DFT results

| Crystal | Symmetry | System | experiment | Method | Remark | Result |
|---|---|---|---|---|---|---|
| Zr2NO | R-3m | at 7.5 GPa | - | SevenNet-l3i5 (machine-learned potential) | - | volume 11.9 Å³ per atom |
| InAl2P3 | P3m1 | - | - | PBEsol+D3 | - | mean electron effective mass 0.33 electron masses |
| In3AlAs4 | Cm | +1.5% shear strain between [001] and [010] | - | DFT-LDA | - | energy relative to the unstrained cell 0.627 meV/atom; shear stress 0.518 GPa |
| FePtNi₆ | P4/mmm | biaxial ε_∥ = -0.5%, (110) plane | - | DFT (PBEsol) | - | strain normal to the (110) plane 0.372 % |
| Ga₅AlSb₆ | P3m1 | - | - | DFT (PBEsol) | - | volume 28.7 Å³ per atom |
| ScLuBiAlO6 | R3 | - | - | r2SCAN meta-GGA | - | calculated band gap 2.97 eV |
| GaAl₂N₂As | P2₁ | - | - | DFT (PBE) | - | volume 14.2 Å³ per atom |
| Tl₂Na₂OBr₂ | I4/mmm | - | - | DFT-LDA | - | mean electron effective mass 0.61 electron masses |
| CdCo₃O₄ | Pm | - | - | DFT (PBE) | not the ground state | net magnetic moment 1.13 μB per atom |
| ZrTiSi2 | Pmn21 | - | - | DFT (PBEsol) | doubtful: the average over energy may be far from the value at the Fermi level itself, and can even change the other way | density of states within about 0.2 eV of the Fermi level 0.291 states/eV per atom |
| Mg₃Ag | P6₃/mmc | - | Mg3Ag (phase not stated): band gap = 0 eV (metallic, no gap) | PW91 | - | calculated band gap 0.00 eV |
| Pd₃Hg | Pm3̄m | - | - | DFT (PBEsol) | - | density 13.73 g/cm³; mean distance to the nearest neighbour 2.811 Å; lattice constant a 3.976 Å; mean distance from the Pd site to its 12 nearest neighbours 2.811 Å |
| Co₃Ni₅Si₃Ge | Pm | - | - | DFT (PBEsol) | - | formation energy -0.52 eV per atom |
| Cu₂ScAlO₄ | C2/m | - | - | r2SCAN meta-GGA | - | lattice constant a 11.46 Å; lattice constant b 3.030 Å; lattice constant c 5.301 Å; density 4.800 g/cm³; mean distance to the nearest neighbour 1.882 Å; β of the conventional cell 98.57 ° |
| LaMg | Pm3̄m | same cell size and shape as LaZn | - | DFT (PBE) | - | density of states within about 0.2 eV of the Fermi level 0.895 states/eV per atom; mean Fermi velocity 4.427 10⁵ m/s |
| GeSi₂N₄ | Pm | uniaxial [010] strain of +3% | - | HSE06@PBE | - | calculated smallest direct gap 5.071 eV |